DFT results

| crystal | case | method | remark | dopant E_seg vs. mid-film position (favorable if negative) [eV per N] |
|---|---|---|---|---|
| unsupported 6-cation-layer (001) slab cleaved from ferroelectric o-ZrO2 (Pca21) | polar axis c, 1×2 cell, with 2 × (OH⁻ added on the positive face and H⁺ added on the negative face), doped with 2 N for O and 1 O vacancy per 53 Å² cell, dopants in the outermost cation layer at the polarization's negative face | r2SCAN+rVV10 | this method missed its lab check; the doped film is only metastable with the dopants in the middle | -1.158 |
| m-HfO2 (001) slab in vacuum (P21/c, 6 cation layers) | 2×1 cell, bare, doped with 2 N for O and 1 O vacancy per 53 Å² cell, dopants in the second cation layer | r2SCAN+rVV10 | this method missed its lab check | -0.02 |